Computed values

At the r²SCAN+rVV10 level, P-4m2 AlGaAs2(100) [zincblende (110)]/Pm-3m SrZrO3(110) shows a work of separation per unit area of 1.93 J/m^2, a minimum interfacial distance of 1.78 Å and an interface dipole of 1.97 eV.